Calculated properties

We ran MACE-MPA-0 (machine-learned potential) on ZnCdHg₃STe₄ (Cm) and found that its isotropic aggregate VS is 1.501 km s⁻¹ and its elastic-constant Debye temperature TD is 155.6 K.

We ran GGA-PBEsol on Cd₂HgZnTeSe₂S (Pm) and found that its isotropic aggregate VS is 1.672 km s⁻¹ and its elastic-constant Debye temperature TD is 186.3 K.

When Ca2PtP (Amm2) is calculated with HSE, the isotropic aggregate VS is 2.378 km s⁻¹ and the elastic-constant Debye temperature TD is 276.7 K.

When Al₅As₂Sb₃ (I4̄m2) is calculated with GGA-PBEsol, the isotropic aggregate VS is 2.813 km s⁻¹ and the elastic-constant Debye temperature TD is 312.1 K.

When Ti₆MoWCo₄ intermetallic (I4/mmm) is calculated with SevenNet-0 (machine-learned potential), the isotropic aggregate VS is 1.346 km s⁻¹ and the elastic-constant Debye temperature TD is 189.2 K.

When Na2GeBr2Cl2 (Cmmm) is calculated with LDA, the isotropic aggregate VS is 1.841 km s⁻¹ and the elastic-constant Debye temperature TD is 210.4 K.

We ran GGA-PBEsol on Mg₂CdSe₂Te (Cmc2₁) and found that its isotropic aggregate VS is 1.784 km s⁻¹ and its elastic-constant Debye temperature TD is 195.1 K.

When Hg₄RhNi intermetallic (I4/mmm) is calculated with r²SCAN, the isotropic aggregate VS is 1.773 km s⁻¹ and the elastic-constant Debye temperature TD is 215.8 K.

When BaCa₃Sn₂Bi₂ intermetallic (Fmmm) is calculated with GGA-PBEsol, the isotropic aggregate VS is 1.699 km s⁻¹ and the elastic-constant Debye temperature TD is 180.8 K.

When Si₂SO₃ (C2) is calculated with GGA-PBEsol, the isotropic aggregate VS is 3.555 km s⁻¹ and the elastic-constant Debye temperature TD is 454.0 K.

We ran MACE-MPA-0 (machine-learned potential) on Mg3Pt6Co2Ni (C2/m) and found that its isotropic aggregate VS is 2.345 km s⁻¹ and its elastic-constant Debye temperature TD is 319.8 K.

When cesium sodium lithium fluoride (Cs₂Na₃LiF₆) (C2) is calculated with GGA-PBEsol, the isotropic aggregate VS is 2.002 km s⁻¹ and the elastic-constant Debye temperature TD is 262.8 K.

We ran PET-OMat-S (machine-learned potential) on V₃Co₆Zn₂Ga intermetallic (Immm) and found that its isotropic aggregate VS is 2.876 km s⁻¹ and its elastic-constant Debye temperature TD is 422.6 K.

We ran GGA-PBEsol on GeSi₄ (C2/m) and found that its isotropic aggregate VS is 4.473 km s⁻¹ and its elastic-constant Debye temperature TD is 538.5 K.

We ran MACE-MPA-0 (machine-learned potential) on Mn₂Fe₄Al₅Sn intermetallic (Imm2) and found that its isotropic aggregate VS is 3.144 km s⁻¹ and its elastic-constant Debye temperature TD is 417.1 K.

When K₂AcSbSe₄ (P2/m) is calculated with GGA-PBEsol, the isotropic aggregate VS is 1.967 km s⁻¹ and the elastic-constant Debye temperature TD is 207.0 K.

When calcium magnesium selenide (Ca₅MgSe₆) (Cm) is calculated with MACE-MPA-0 (machine-learned potential), the isotropic aggregate VS is 1.435 km s⁻¹ and the elastic-constant Debye temperature TD is 148.8 K.

We ran MACE-MPA-0 (machine-learned potential) on CaMgCd2O4 (Cmmm) and found that its isotropic aggregate VS is 3.259 km s⁻¹ and its elastic-constant Debye temperature TD is 463.3 K.

We ran PET-OMat-S (machine-learned potential) on BaSrRh2Co2As4 (C222) and found that its isotropic aggregate VS is 1.988 km s⁻¹ and its elastic-constant Debye temperature TD is 243.2 K.

We ran SevenNet-l3i5+D3(BJ) (machine-learned potential) on RbScZnBrCl5 (P1) and found that its isotropic aggregate VS is 1.516 km s⁻¹ and its elastic-constant Debye temperature TD is 164.8 K.

We ran GGA-PBEsol on AuCuGa₂TeSe₃ (Cm) and found that its isotropic aggregate VS is 1.835 km s⁻¹ and its elastic-constant Debye temperature TD is 212.6 K.

When Ag₃Tl₃Te₄Se₂ (C2/m) is calculated with PET-MAD-S 1.6 (machine-learned potential), the isotropic aggregate VS is 1.489 km s⁻¹ and the elastic-constant Debye temperature TD is 166.1 K.

When magnesium cadmium zinc sulfide (MgCdZnS₃) (Imm2) is calculated with GGA-PBEsol, the isotropic aggregate VS is 2.402 km s⁻¹ and the elastic-constant Debye temperature TD is 286.7 K.

When potassium oxide (K₂O) (Pnma) is calculated with GGA-PBEsol, the isotropic aggregate VS is 2.202 km s⁻¹ and the elastic-constant Debye temperature TD is 270.4 K.

When Y2ScCu2AgO6 (C2) is calculated with GGA-PBEsol, the isotropic aggregate VS is 2.650 km s⁻¹ and the elastic-constant Debye temperature TD is 364.3 K.

When barium strontium tin telluride (BaSrSnTe₃) (C2/m) is calculated with MACE-MPA-0 (machine-learned potential), the isotropic aggregate VS is 1.871 km s⁻¹ and the elastic-constant Debye temperature TD is 182.2 K.

When Zn3PBrI2 (Pm) is calculated with GGA-PBEsol, the isotropic aggregate VS is 1.741 km s⁻¹ and the elastic-constant Debye temperature TD is 190.5 K.

When Al₆AsN₅ (P31m) is calculated with GGA-PBEsol, the isotropic aggregate VS is 5.126 km s⁻¹ and the elastic-constant Debye temperature TD is 742.5 K.

We ran rev-vdW-DF2 on mercury lead bromide (HgPb₂Br₄) (C2/m) and found that its isotropic aggregate VS is 0.831 km s⁻¹ and its elastic-constant Debye temperature TD is 81.55 K.

We ran GGA-PBEsol on barium strontium niobium oxide (BaSrNb₂O₆) (Fm3̄m) and found that its isotropic aggregate VS is 3.829 km s⁻¹ and its elastic-constant Debye temperature TD is 537.3 K.

When Na₂AcYTeS₃ (Pm) is calculated with GGA-PBEsol, the isotropic aggregate VS is 2.151 km s⁻¹ and the elastic-constant Debye temperature TD is 239.3 K.

When zirconium vanadium gallium nitride (ZrV₂GaN) (Cmcm) is calculated with PET-OMat-S (machine-learned potential), the isotropic aggregate VS is 3.406 km s⁻¹ and the elastic-constant Debye temperature TD is 472.4 K.